cubic perovskite SrNbO3 (Pm-3m); PBEsol; a-axis lattice constant 4.018 Å; D_calc 5.850 g/cc; mean NN distance 2.175 Å; minimum nearest-neighbour distance for Nb 2.009 Å; vs experiment: a = 4.023 Å (cubic perovskite)
NaSr2SiCl (P4mm, No. 99); PET-MAD-S 1.6 (machine-learned potential); formation energy -0.88 eV atom⁻¹
CaCuO2 (Cmcm), on the lattice of SrCuO2; PBE; mean NN distance 2.063 Å; ⟨dNN⟩ (Ca site, 7-fold coordination) 2.627 Å
Mn3Fe3Cd2 (P-6m2, No. 187); PET-OMat-S (machine-learned potential); softest optical mode frequency at q = 0 (negative if unstable) 74.35 cm^-1